We ran G0W0@ωB97X-D3(BJ)//ωB97X-D3(BJ) on gaseous MoF5(SMe) (name: pentafluoro(methanethiolato)molybdenum) (remark: not checked against measurements) and found that its vertical ionization energy from occupied level 7 (counted from the HOMO, degenerate levels as one) is 15.0 eV, its vertical ionization energy from occupied level 8 (counted from the HOMO, degenerate levels as one) is 15.1 eV, its vertical ionization energy from occupied level 9 (counted from the HOMO, degenerate levels as one) is 15.5 eV, its vertical ionization energy from occupied level 10 (counted from the HOMO, degenerate levels as one) is 15.6 eV, its vertical ionization energy from occupied level 11 (counted from the HOMO, degenerate levels as one) is 15.8 eV and its vertical ionization energy from occupied level 12 (counted from the HOMO, degenerate levels as one) is 16.0 eV.
When gaseous YMe2 (name: dimethylyttrium) is calculated with G0W0@ωB97X-D3(BJ)//ωB97X-D3(BJ) (remark: not checked against measurements), the vertical ionization energy from occupied level 7 (counted from the HOMO, degenerate levels as one) is 32.7 eV.
When gaseous CpH (name: cyclopentadiene) is calculated with G0W0@ωB97X-D3(BJ)//ωB97X-D3(BJ), the vertical ionization energy from occupied level 7 (counted from the HOMO, degenerate levels as one) is 17.3 eV, the vertical ionization energy from occupied level 8 (counted from the HOMO, degenerate levels as one) is 17.8 eV and the vertical ionization energy from occupied level 9 (counted from the HOMO, degenerate levels as one) is 18.4 eV.
We ran G0W0@ωB97X-D3(BJ)//ωB97X-D3(BJ) on gaseous CrO2(NH2)2 (name: diamidodioxochromium) (remark: not checked against measurements; a structure keeps a stray imaginary mode) and found that its vertical ionization energy from occupied level 7 (counted from the HOMO, degenerate levels as one) is 14.1 eV, its vertical ionization energy from occupied level 8 (counted from the HOMO, degenerate levels as one) is 14.5 eV, its vertical ionization energy from occupied level 9 (counted from the HOMO, degenerate levels as one) is 14.8 eV, its vertical ionization energy from occupied level 10 (counted from the HOMO, degenerate levels as one) is 17.2 eV, its vertical ionization energy from occupied level 11 (counted from the HOMO, degenerate levels as one) is 26.6 eV and its vertical ionization energy from occupied level 12 (counted from the HOMO, degenerate levels as one) is 28.5 eV.
When gaseous AuMe(PMe3) (name: methyl(trimethylphosphine)gold) is calculated with G0W0@ωB97X-D3(BJ)//ωB97X-D3(BJ) (remark: not checked against measurements), the vertical ionization energy from occupied level 7 (counted from the HOMO, degenerate levels as one) is 12.8 eV, the vertical ionization energy from occupied level 8 (counted from the HOMO, degenerate levels as one) is 14.4 eV, the vertical ionization energy from occupied level 9 (counted from the HOMO, degenerate levels as one) is 14.8 eV, the vertical ionization energy from occupied level 10 (counted from the HOMO, degenerate levels as one) is 15.5 eV, the vertical ionization energy from occupied level 11 (counted from the HOMO, degenerate levels as one) is 16.0 eV and the vertical ionization energy from occupied level 12 (counted from the HOMO, degenerate levels as one) is 18.6 eV.
When gaseous ZrF (name: zirconium monofluoride) is calculated with G0W0@ωB97X-D3(BJ)//ωB97X-D3(BJ) (remark: not checked against measurements; a ground state's spin is unsure), the vertical ionization energy from occupied level 7 (counted from the HOMO, degenerate levels as one) is 37.9 eV, the vertical ionization energy from occupied level 8 (counted from the HOMO, degenerate levels as one) is 39.1 eV and the vertical ionization energy from occupied level 9 (counted from the HOMO, degenerate levels as one) is 40.0 eV.
When gaseous V(OH)4 (name: tetrahydroxovanadium) is calculated with G0W0@ωB97X-D3(BJ)//ωB97X-D3(BJ) (remark: not checked against measurements), the vertical ionization energy from occupied level 7 (counted from the HOMO, degenerate levels as one) is 13.4 eV, the vertical ionization energy from occupied level 8 (counted from the HOMO, degenerate levels as one) is 16.4 eV, the vertical ionization energy from occupied level 9 (counted from the HOMO, degenerate levels as one) is 16.9 eV and the vertical ionization energy from occupied level 10 (counted from the HOMO, degenerate levels as one) is 30.5 eV.
We ran G0W0@ωB97X-D3(BJ)//ωB97X-D3(BJ) on gaseous CrO2(OH)(OiPr) (name: hydroxo(isopropoxo)dioxochromium) (remark: not checked against measurements) and found that its vertical ionization energy from occupied level 7 (counted from the HOMO, degenerate levels as one) is 13.4 eV, its vertical ionization energy from occupied level 8 (counted from the HOMO, degenerate levels as one) is 13.7 eV, its vertical ionization energy from occupied level 9 (counted from the HOMO, degenerate levels as one) is 14.0 eV, its vertical ionization energy from occupied level 10 (counted from the HOMO, degenerate levels as one) is 14.1 eV, its vertical ionization energy from occupied level 11 (counted from the HOMO, degenerate levels as one) is 14.5 eV and its vertical ionization energy from occupied level 12 (counted from the HOMO, degenerate levels as one) is 14.7 eV.
When gaseous BH(CO) (name: carbonylhydridoboron) is calculated with G0W0@ωB97X-D3(BJ)//ωB97X-D3(BJ) (remark: not checked against measurements), the vertical ionization energy from occupied level 7 (counted from the HOMO, degenerate levels as one) is 17.9 eV, the vertical ionization energy from occupied level 8 (counted from the HOMO, degenerate levels as one) is 20.5 eV, the vertical ionization energy from occupied level 9 (counted from the HOMO, degenerate levels as one) is 22.1 eV and the vertical ionization energy from occupied level 10 (counted from the HOMO, degenerate levels as one) is 34.2 eV.
We ran G0W0@ωB97X-D3(BJ)//ωB97X-D3(BJ) on gaseous GeCl(NMe2)2 (name: chlorobis(dimethylamido)germanium) (remark: not checked against measurements) and found that its vertical ionization energy from occupied level 7 (counted from the HOMO, degenerate levels as one) is 12.1 eV, its vertical ionization energy from occupied level 8 (counted from the HOMO, degenerate levels as one) is 12.3 eV, its vertical ionization energy from occupied level 9 (counted from the HOMO, degenerate levels as one) is 12.6 eV, its vertical ionization energy from occupied level 10 (counted from the HOMO, degenerate levels as one) is 13.2 eV, its vertical ionization energy from occupied level 11 (counted from the HOMO, degenerate levels as one) is 13.4 eV and its vertical ionization energy from occupied level 12 (counted from the HOMO, degenerate levels as one) is 14.0 eV.
When gaseous IrCp(CO)(PMe3) (name: carbonyl(cyclopentadienyl)(trimethylphosphine)iridium) is calculated with G0W0@ωB97X-D3(BJ)//ωB97X-D3(BJ) (remark: not checked against measurements), the vertical ionization energy from occupied level 7 (counted from the HOMO, degenerate levels as one) is 11.2 eV, the vertical ionization energy from occupied level 8 (counted from the HOMO, degenerate levels as one) is 12.2 eV, the vertical ionization energy from occupied level 9 (counted from the HOMO, degenerate levels as one) is 13.1 eV, the vertical ionization energy from occupied level 10 (counted from the HOMO, degenerate levels as one) is 13.8 eV, the vertical ionization energy from occupied level 11 (counted from the HOMO, degenerate levels as one) is 13.9 eV and the vertical ionization energy from occupied level 12 (counted from the HOMO, degenerate levels as one) is 14.1 eV.
When gaseous SiF4(NMe3) (name: tetrafluoro(trimethylamine)silicon) is calculated with G0W0@ωB97X-D3(BJ)//ωB97X-D3(BJ), the vertical ionization energy from occupied level 7 (counted from the HOMO, degenerate levels as one) is 15.8 eV, the vertical ionization energy from occupied level 8 (counted from the HOMO, degenerate levels as one) is 16.2 eV, the vertical ionization energy from occupied level 9 (counted from the HOMO, degenerate levels as one) is 17.3 eV, the vertical ionization energy from occupied level 10 (counted from the HOMO, degenerate levels as one) is 17.7 eV, the vertical ionization energy from occupied level 11 (counted from the HOMO, degenerate levels as one) is 18.3 eV and the vertical ionization energy from occupied level 12 (counted from the HOMO, degenerate levels as one) is 19.6 eV.